Simulation summary

crystal & symmetry & system & method & result \\
\hline
HfO2 & Pca21 & -2% biaxial strain in the (001) plane & r2SCAN meta-GGA & longest distance from Hf to its first shell of neighbours 2.206 Å; strain normal to the (001) plane 1.299 % \\
HfZrO4 & Cmmm & at 12 GPa & r2SCAN meta-GGA & longest distance from Hf to its first shell of neighbours 2.062 Å; change in volume -4.777 % \\